Computed values

IrAl in Pm-3m, nitrogen atoms inserted at random interstitial positions, 6.1 per 100 lattice sites, begun on the site that a DFT search chose by r2SCAN on PBEsol geometries (remark: the interstitials may not be on their most stable site; many interstitials left their starting site; a cell changed shape, which a film might not allow; not fully relaxed) -> energy change per interstitial atom on starting instead at the ML-potential-chosen site 0.09 eV
NiAl (nickel monoaluminide) in Pm-3m, carbon atoms inserted at random interstitial positions, 2.8 per 100 lattice sites, begun on the site that a learned potential chose by PBEsol (remark: the interstitials may not be on their most stable site; many interstitials left their starting site) -> per-interstitial energy change if relaxed from the site found by a DFT search instead 0.00 eV